r²SCAN gives P at the Si position adjacent to interstitial O in α-quartz SiO2 (P3221) (charge +1, C1 symmetry, atom: the defect's O, with 1 O and 1 P as neighbours) a largest wavenumber from the one-atom partial Hessian (rest of the lattice frozen) of 840 cm-1, a second-highest vibrational wavenumber from the single-atom partial Hessian (all other atoms frozen) of 654 cm-1 and a lowest vibrational wavenumber from the single-atom partial Hessian (all other atoms frozen) of 318 cm-1.